Calculated properties

Calculations on a Zn atom (bonded to 5 O; to 4 O without the defect; 2.38 Å from the defect) at interstitial H (charge -1; as a hydroxyl; nearest metals Zn at 2.4 Å, Zn at 2.5 Å, Ga at 2.6 Å, Ga at 2.8 Å and Zn at 3.0 Å) in amorphous Ga-Zn oxide (Ga:Zn = 1:1) with r²SCAN (remark: such values missed their lab check; a learned potential made the glass; metals trap two of the electrons; includes a lasting rearrangement of the glass) yield a quadrupole coupling C_Q of ⁶⁷Zn of -21.3 MHz and a field-gradient asymmetry η of 0.66.
Calculations on benzene adsorbed on bare monoclinic HfO2(-111) (coverage 0.76 per nm², intact) with HSE06-D3//r2SCAN+rVV10 yield an adsorption energy (negative if bound) of -1.04 eV.